HfZr₃O₂ (space group C2/m) by GGA-PBEsol => density of states within about 0.4 eV of the Fermi level 0.475 states/eV per atom, shear modulus (Hill average) 104.8 GPa, Young's modulus (Hill average) 261.1 GPa, highest zone-centre vibration of the computed cell 448.4 cm⁻¹, energy of mixing from Zr2O and Hf2O in the Pnnm structure 0.834 meV/atom, Poisson's ratio (Hill average) 0.246
NaAuCdSiS₂Se₂ (space group P1), using the NaAgCdSiS₂Se₂ cell parameters by r²SCAN => mean distance to the nearest neighbour 2.322 Å, mean distance from the Au site to its 4 nearest neighbours 2.741 Å
SnPb₃Cl₄I₄ (space group P1) by LDA => energy of formation -1.09 eV per atom
IrPdSi (space group F4̄3m) by SOGGA => elastic constant C44 63.67 GPa, Poisson's ratio (Hill average) 0.336, longitudinal speed of sound in a polycrystal 5.380 km/s, transverse speed of sound in a polycrystal 2.672 km/s, elastic Debye temperature 365.5 K
La₂PtRhP₂ (space group P6̄m2) by GGA-PBEsol => elastic constant C33 161.2 GPa, elastic constant C44 42.88 GPa, Drude plasma energy (mean over directions) 3.309 eV, Drude plasma energy (in the basal plane) 4.011 eV, Drude plasma energy (along c) 0.821 eV, resistivity times mean free path, ρλ (mean over directions) 25.82 10⁻¹⁶ Ω m²
BaGe₂I₆ (space group R3̄m) by rev-vdW-DF2 (remark: doubtful: it includes the strain energy of another functional's geometry) => energy of formation -1.09 eV per atom
PbSi7C2Ge6 (space group Imm2) by GGA-PBEsol => volume 18.5 Å³ per atom
NaYSeTe (space group I2₁2₁2₁) by MN12-SX => calculated smallest direct gap 2.987 eV
NiO2 (space group P63mc), +1.5% biaxial strain in the (0001) plane by optB86b-vdW+U => lowest optical phonon at the zone centre (negative if imaginary) 38.53 cm⁻¹
GaBr₂I (space group P1̄) by HSE06+D3 => calculated smallest direct gap 4.116 eV
Hf₂ScN (space group P6₃/mmc), -2.4% strain applied along the [112̄0] axis by PET-OMAD-S (machine-learned potential) => energy relative to the unstrained cell 6.160 meV/atom, uniaxial stress, positive in tension -4.878 GPa
InMnGaF6 (space group P312), +3% biaxial strain in the (0001) plane by mTASK => net moment 0.56 μB per atom
GaAl₃BAs₅ (space group R3m) by PET-OMat-S (machine-learned potential) (remark: without LO-TO splitting) => top optical phonon 613 cm⁻¹
YPd₂Al (space group P6₃/mmc) by GGA-PBEsol => volume 18.3 Å³ per atom
HfCoGe2 (space group P4/nmm), +3% biaxial strain in the (110) plane by r2SCAN+rVV10 => density of states within about 0.2 eV of the Fermi level 0.436 states/eV per atom, energy relative to the unstrained cell 25.73 meV/atom, mean in-plane stress, positive in tension 8.380 GPa
AgTaCu2 (space group P-6m2) by GGA-PBEsol => elastic constant C13 98.24 GPa, elastic constant C33 241.2 GPa, elastic constant C44 42.00 GPa, Drude plasma energy (mean over directions) 5.928 eV, Drude plasma energy (in the basal plane) 6.464 eV, Drude plasma energy (along c) 4.675 eV
CsKNaH₂F (space group I4mm) by GGA-PBEsol => volume 22.2 Å³ per atom
Zr₂TiVN₄ (space group P3m1), using the Zr₂TiNbN₄ cell parameters by GGA-PBEsol => calculated band gap 0.00 eV
AgSr2LaSe4 (space group P2/m), on the lattice of NaSr2LaSe4 by r²SCAN (remark: without LO-TO splitting) => top optical phonon 170 cm⁻¹
Cd3HgSe4 (space group P-43m) by PBEsol+D3(BJ) (remark: doubtful: the gap is so narrow that the bands may be crossed or inverted) => calculated smallest direct gap 0.107 eV
Ca₂N₂S (space group C2/c) by OFR2 (remark: doubtful: it includes the strain energy of another functional's geometry) => energy of formation -1.25 eV per atom
Ga₃NP₂ (space group C222) by r²SCAN => energy of formation -0.38 eV per atom
HfSn₂S₆ (space group R3̄) by r2SCAN+D3(BJ) => volume 23.1 Å³ per atom
Sr₄AlGa₃O₁₀ (space group Fmm2) by r²SCAN => density 5.199 g/cm³, mean distance to the nearest neighbour 1.975 Å, lattice constant a 7.947 Å, lattice constant b 15.56 Å, lattice constant c 7.716 Å, mean distance from the Sr site to its 7 nearest neighbours 2.564 Å